We ran TASK on C on O's site near the interface of amorphous SiO2 on β-Ga2O3(-201) (3.2 Å into the β-Ga2O3 from interface 1) (remark: one site in one model; a metastable level in HSE06; includes a wider rearrangement of the stack; the same calculation in HSE06 missed its lab check) and found that its ε(+3/+2) above the β-Ga₂O₃ valence band maximum is 1.16 eV and its ε(+2/+1) above the β-Ga₂O₃ valence band maximum is 2.41 eV. When an O vacancy plus S close to the interface between amorphous Al₂O₃ and β-phase Ga₂O₃(2̄01) (a-Al₂O₃ side of interface 1, d = 1.1 Å) is calculated with HSE06 (remark: one site in one model; a metastable level; the glass itself may hold the carrier; the passivant doesn't stay bonded at the defect; includes a wider rearrangement of the stack; this method missed its lab check), the ε(+5/+4) above the β-Ga₂O₃ valence band maximum is 0.98 eV.